Formula, Symmetry, Case, Theory, Remark, Result
double perovskite MgLa₂PtO₆(010), -, 11.3-Å-thick slab, DFT (PBEsol), -, electron affinity 4.66 eV
Hf₂In₅, -, "slab cut parallel to the (100) plane, approximately 10 Å thick, with Tl on the outermost In sites", DFT (PBEsol), -, DOS near E_F (about ±0.2 eV) 0.736 states/eV per atom
Zr₃FeCu(100), C2/m, 11.8-Å-thick slab, PET-OMat-S (machine-learned potential), doubtful, surface energy σ 1.44 J/m^2
Mg₂LaPd, Cmcm, "Al_{Mg}, on 1 of 12 sublattice sites", DFT (r2SCAN), -, DOS near E_F (about ±0.4 eV) 0.523 states/eV per atom